DFT results

Within r2SCAN+rVV10//rev-vdW-DF2, the reaction Hf(CH3)2Cp2* → Hf(CH3)Cp2* + CH3* on Hf/N-terminated HfN(100) (remark: this method puts whole depositions too far uphill; an adsorbed state has a lower form, perhaps behind a barrier) is found to have an energy change of the surface reaction, each species adsorbed on its own of -1.09 eV. Antimony on the yttrium site (Sb_Y) in cubic O3Y2 (Y site type: 6 × O at mean 2.28 Å, spin polarization 1 μB at q = +1 and 0 μB at q = 0) was studied in DFT-HSE06 (remark: one charge is never the lowest (negative U); such values missed their lab check), where its emission linewidth at 0 K for electron capture by the +1 charge state equals 0.57 eV. The band of the symmetric C-H stretch of CH3 bonded to C (one mode per cell) at the reacting site before the step Et* + H* → C2H6 (earlier: C2H6 dissociates at a bond to H) on bare Ir(111) (1.0 nm² cell) was studied in r2SCAN+rVV10, where its ⟨d⟩ of the stretching bonds equals 1.099 Å and its longitudinal Cartesian force constant between the bonded atoms equals 28.1 eV/Å². Within r2SCAN+rVV10, acetylacetone (enol) adsorbed on bare monoclinic ZrO2(001) (coverage 0.93 per nm², reacted: split into C5H7O2 (on Zr) and H (on O), 1 O-H bond opened) (remark: the surface is metastable, as it has a lower form; other products may be lower) is found to have an adsorption energy with surface reaction, referenced to the gas-phase molecule (exothermic negative) of -3.92 eV. Within r2SCAN+rVV10, the reaction 1/2 F2(g) → F(surface) on initially clean Si(111)-(2×2) adatom–rest-atom surface after adsorption of 1.3 F atoms per nm² (A = 1.53 nm² per surface cell) (remark: this method missed its lab check on metals) is found to have an average ΔE of reaction over the coverage range from zero to the present coverage of -4.80 eV. B adsorbed on Sc-terminated ScSi(010) (with c < a < b, 1.7 boron atoms per square nanometre, most stable binding site) was studied in r2SCAN+rVV10 on rescaled rev-vdW-DF2 geometries (remark: the same calculation in rev-vdW-DF2 missed its lab check on pure metals), where its binding energy of B to the surface with respect to gaseous BH3 minus 3/2 H2 (negative when exothermic) equals 0.61 eV. An O atom (neighbours Ga at 1.82 Å (which has 4 O), In at 2.07 Å (5 O), In at 2.19 Å (6 O)) in amorphous In-Ga-Zn oxide (In:Ga:Zn = 5:1:3) (defect-free, quenched sample 5) was studied in r2SCAN ΔSCF (remark: not checked against measurements; a learned potential made the glass), where its O 1s XPS binding energy shift vs. the mean over O atoms in the defect-free film equals 0.26 eV. The tantalum–lanthanum complex (Ta_Hf–La_Hf) in monoclinic HfO2 (charge +1, spin 1/2, about C1 symmetry, nucleus: O with 2 Hf at 2.04 to 2.09 Å, 1 O at 2.09 Å and 1 La at 2.35 Å, with the most spin) was studied in DFT-HSE06, where its N_p↑ − N_p↓ in the atom's PAW sphere equals 0.413 electrons. the dissociation of adsorbed Ni(CH2CHCH2)2 into adsorbed Ni(CH2CHCH2)(CH2CHCH) and H on the Cl-covered, Si-terminated NiSi2(111) surface (7.8 Cl nm⁻²) (lateral cell area: 1.15 nm²) was studied in optB88-vdW//rev-vdW-DF2 (remark: the same calculation in rev-vdW-DF2 missed its lab check on clean surfaces' barriers; the surface itself rearranges; the layer rearranges into a higher form than its reference, and a lower one may exist; it binds differently on the clean surface), where its coverage-induced shift of the transition-state energy from its clean-surface value, both relative to the gas phase equals 3.04 eV. the gas-phase abstraction Si(CH3)4 + F → Si(CH2)(CH3)3 + HF was studied in ωB97X-D3(BJ), where its entropy of reaction at 298 K and 1 bar equals 47.9 J/(mol K) and its ΣZPE(products) − ΣZPE(reactants) equals -11.9 kJ/mol. Within PBEsol on HSE06 geometries, Hg on Si's site in zinc-blende SiGe [F-43m] (an ordered alloy, charge 0, spin 1, about C3v symmetry, nucleus: Si with 4 Ge at 2.37 to 2.40 Å, 4.78 Å from the atom with the most spin, mean of 3 alike) (remark: the ground state is unsure; the isotropic part lacks core polarization) is found to have an isotropic hyperfine constant a(²⁹Si) of -2.58 MHz and an anisotropic ²⁹Si hyperfine constant b (A∥ = a + 2b) of -1.09 MHz. The reaction O-H* + Si(OMe)4 + NH3 → O-Si(OMe)3* + MeOH + NH3 (first ligand exchange) on α-cristobalite SiO2(101) with 4.9 single silanols per nm² (1.63 nm² cell) was studied in r2SCAN+rVV10, where its shift in the cell's dipole toward the vacuum after the step and purge of any gaseous product, referenced to the pre-step surface equals 0.73 e Å. Within DFT-r2SCAN, O trapped at a vacancy of C in W2C [P-31m] (the lowest of the inequivalent C sites, O next to 4 W and 2 C) (remark: not checked against measurements; includes the vacancy's move to another kind of site) is found to have a vacancy trapping energy of interstitial oxygen neglecting zero-point energy (positive when trapping is favorable) of 0.70 eV and an E_b of interstitial O to the vacancy (with ZPE, E_b > 0 for attraction) of 0.69 eV. Within r2SCAN on r2SCAN+rVV10 geometries, a surface O atom (bonded to 4 Zn; 1.7 Å below the adsorbate-free surface's top heavy atom) beside reacted XeF2 (split into FXe (on O) and F (on Zn)) on wurtzite ZnO(10-10) fluorinated to 11.9 F/nm² (θ = 0.75 nm⁻²) (remark: the surface is metastable, as it has a lower form; other products may be lower) is found to have a Q_Bader of O (ground state) of -1.23 e and a Bader atomic charge q(O) in the core-hole final state, hole charge counted of -0.78 e. Within DFT-r2SCAN, cubic Al2MgO4 [Fd-3m] (spinel-type structure, shear on the (111) plane in the [-1-12] direction, remaining stresses relaxed to zero) (remark: this method missed its lab check; in r2SCAN an instability sets in before the peak) is found to have a theoretical strength in shear τ_th (first local maximum of the Cauchy stress) of 20.8 GPa and a τ_ideal/G of 0.266. Within r2SCAN+rVV10, the reaction Al(CH3)3(g) → Al(CH3)2* + CH3* (dissociative adsorption; Al(CH3)2 goes to the Sb atom and CH3 to the In atom) at two bonded surface atoms (bare In and bare Sb) on clean InSb(110) (1.80 nm² cell) (remark: this method missed its lab check on barriers) is found to have an activation energy with respect to the adsorbed reactant of 0.43 eV, an E_TS − E(separated reactants) of -0.36 eV, an activation energy of the reverse reaction of 0.39 eV and an overall reaction barrier, maximum energy rise from any state to a subsequent state of 0.43 eV. Within r2SCAN+rVV10, cation-codoped polar orthorhombic Hf0.5Zr0.5O2 containing Ge (3.12% of cation sites) and Ce (3.12% of cation sites) (zero pressure, one Hf15Zr15GeCeO64 SQS) is found to have a mean static dielectric constant at fixed strain of 23.6, a κ along the long axis a (static, fixed strain) of 20.2, a static relative permittivity ε_r along the b axis at constant strain of 25.3 and a low-frequency dielectric constant along [001], the polar axis, at constant strain of 25.2. An In atom (bonded to 5 O at 2.08 to 2.25 Å) in amorphous In-Zn oxide (In:Zn = 1:2) (defect-free, quenched sample 5) was studied in DFT-r2SCAN (remark: such values missed their lab check, which had only other elements; a learned potential made the glass), where its quadrupole coupling constant C_Q of ¹¹⁵In equals 245 MHz and its asymmetry parameter of the nuclear quadrupole interaction equals 0.77. Within DFT-r2SCAN, S substituting for Co at the coincidence interface of B20 CoSi(001) with Ru(0001) (substituting for Co 0.4 Å from the interface plane, one solute atom per 0.96 nm², matched at 5:15 surface cells, rotated by 11.6°, Ru strained by 2.5% and -1.4%) (remark: not checked against measurements; an idealized interface, with no sites tried inside the Ru; r2SCAN probably overstates its magnetism; the host has moments that may be an artifact; the interface was relaxed in a higher electronic state; the solute relaxes over 1 Å off that site) is found to have an energy change on moving the solute from a substitutional site in bulk CoSi to the segregation site of -3.53 eV. the reaction Cr(CO)5(OH2)(g) + e⁻ → Cr(CO)5(g) + H2O⁺(g) + 2e⁻ was studied in ωB97M-V//ωB97X-D3(BJ) (remark: not checked against measurements), where its thermochemical threshold at 0 K equals 13.20 eV. A Zn atom (bonded to 4 O; 3.96 Å from the defect) at an O vacancy (charge +2; the missing O was bonded to 1 In and 2 Zn; nearest metals In at 2.1 Å, Zn at 2.3 Å, Zn at 2.4 Å, Zn at 3.1 Å and Zn at 3.1 Å) in amorphous InZnO_x (In/Zn = 1/5) was studied in DFT-r2SCAN (remark: not checked against measurements; a learned potential made the glass; without the cell's charged background, about 0.2 eV higher per unit of positive charge; with the core hole its sign may differ), where its initial-state ΔBE(Zn 1s) vs. the Zn mean in the defect-free film equals -0.04 eV and its initial-state Zn 1s core-level binding energy shift relative to the same atom in the defect-free structure equals 0.08 eV. Si–O bond cleavage in Si(OH)F2-OSiH3 (a cluster model of SiO2) by OH⁻ in aqueous solution (2 additional explicit water molecules, 1 M etchant, associative mechanism) was studied in ωB97M-V/SMD//B3LYP-D4 (remark: this method missed its lab check), where its activation free energy at 25 °C (largest rise from the reactants or any earlier minimum) equals 54.3 kJ/mol and its log10 of the Eyring rate constant per bond (s⁻¹) at 25 °C and 1 M etchant equals 3.3. An O atom (bonded to 3 In and 1 Zn; 3.20 Å from the defect) at an O vacancy with one H 4.4 Å away (charge -1; as H on metal; the missing O was bonded to 2 In and 2 Zn; the metals nearest to the vacant site are In at 1.8 Å, In at 2.0 Å, Zn at 2.2 Å, Zn at 3.2 Å and In at 3.5 Å) in amorphous In-Zn oxide (In:Zn = 2:1) was studied in HSE06 on r2SCAN geometries (remark: such values missed their lab check; a learned potential made the glass; the structure isn't a minimum in HSE06; it may ionize in a larger cell; metals trap two of the electrons, and in HSE06 such forms are almost never as stable as charge +1), where its ¹⁷O quadrupole coupling C_Q (eQV_zz/h) equals 3.21 MHz. Within harmonic transition-state theory on RPBE//rev-vdW-DF2, CH3OH(ads) → CH2OH(ads) + H(ads) on Mo(110) at a Cl precoverage of 5.3 nm⁻² (lateral cell area: 1.12 nm²) (remark: the layer rearranges into a higher form than its reference, and a lower one may exist; the barrier may be too high, as the path starts above the reactants' lowest state) is found to have a log10 of the reverse reaction rate per site in s⁻¹ at unit coverages and 300 °C of 5.3. Within DFT-HSE06, the hafnium–gallium complex (Hf_Al–Ga_Al) in θ-Al2O3 [C2/m] (ground-state structure at each charge state q) (remark: it may have changed its form; not checked against measurements) is found to have a formation energy at +2% (001) biaxial strain relative to the unstrained crystal, charge state -1, Fermi level at the valence band maximum of -538 meV. SiH3(NiPr2) on the unhydroxylated, clean rutile SnO2(110) slab (molecularly adsorbed at 0.78 per nm²) was studied in r2SCAN+rVV10 (remark: not checked against measurements; depends on the slab's thickness; at best metastable, as a reacted form is lower in r2SCAN+rVV10), where its adsorption energy (negative if bound) equals -1.51 eV. Within detailed balance with unit sticking on r2SCAN+rVV10//rev-vdW-DF2, NiI2 adsorbed on Al-terminated Ni2Al3(10-11) (remark: the same calculation in rev-vdW-DF2 missed its lab check on binding energies) is found to have a log10(k_des/s⁻¹) at 200 °C of -40.6, a log10(k_des/s⁻¹) at 300 °C of -30.5 and a log10(k_des/s⁻¹) at 400 °C of -23.5. Within DFT-HSE06, the silicon–fluorine complex (Si_Ge–F_O) in hexagonal GeO2 (charge 0, spin 1/2, about C1 symmetry, nucleus: O with 2 Ge at 1.74 to 1.75 Å, 3.37 Å from the atom with the most spin) (remark: this charge is never the stable one) is found to have a principal component of A(¹⁷O) with the smallest absolute value of -7.79 MHz, an intermediate-magnitude principal value of the ¹⁷O hyperfine tensor of -7.81 MHz, a largest-magnitude principal value of the ¹⁷O hyperfine tensor of -9.81 MHz and a core-polarisation term of the isotropic ¹⁷O HFCC of 0.19 MHz. Within rev-vdW-DF2, SiCl3CH3/NiSi(010) (Ni/Si-terminated, axis convention b < a < c) (remark: this method missed its lab check on binding energies) is found to have a G_ads (harmonic), 10 Pa, 200 °C of 0.77 eV, a G_ads (harmonic), 10 Pa, 300 °C of 1.01 eV and a G_ads (harmonic), 10 Pa, 400 °C of 1.24 eV. Within r2SCAN+rVV10 with HSE06 band edges, Au on Mo's site in 2H-MoSe2 [P63/mmc] (with the pure elements as reservoirs) (remark: not checked against measurements) is found to have a midgap formation energy of 5.61 eV and a ground-state defect charge for E_F − E_V = E_g/2 of 0.00 e. Within LAK on r2SCAN geometries, Ca-doped GaSb (F-43m, 5.5×10²⁰ cm⁻³, 3.12% of Ga sites substituted) (periodic neutral dopants, r2SCAN+rVV10 lattice of the undoped material, dopant site symmetry 3m, SOC not included) (remark: not checked against measurements; another form is close in energy, and other methods may prefer it) is found to have a no. of itinerant holes per dopant atom of 1. A Zn atom (neighbours O at 1.90, 1.92 and 2.00 Å; H at 1.69 Å; nearest metal Zn at 2.77 Å; 1.69 Å from the defect) at interstitial H (charge -1; as H on metal; nearest metals Zn at 1.7 Å, Ga at 1.8 Å, Zn at 2.2 Å, Zn at 3.0 Å and Zn at 3.1 Å) in amorphous Ga-Zn oxide (Ga:Zn = 1:5) was studied in HSE06 ΔSCF on r2SCAN geometries (remark: not checked against measurements; a learned potential made the glass; usually not the lowest form at this charge; without the cell's charged background, about 0.2 eV higher per unit of positive charge), where its Zn 2p XPS binding energy shift vs. the mean over Zn atoms in the defect-free film equals -0.28 eV.